Simulation summary

According to r2SCAN meta-GGA, Ni substituting for Al at the coincidence interface of NiAl(110) with bcc Ta(110) (one antisite atom per 0.70 nm², matched at 2:3 surface cells, rotated by 0°, Ta strained by 0.1% and 0.1%) (remark: not checked against measurements; an idealized interface, with no sites tried inside the Ta; the conductor would break within itself first) has a free-surface segregation energy from a substitutional site in bulk NiAl (negative if bound) (antisite atom on the Ta fracture surface) of 1.21 eV.